The (11-20) surface of CdZn4S2Te3 [R3m] (4.2 Å film) was studied in PBEsol+D3(BJ), where its electron affinity equals 2.99 eV.

the trigonal InGa3P3Sb (11-20) surface [#156] (8.1 Å slab) was studied in r²SCAN, where its electron affinity equals 3.77 eV.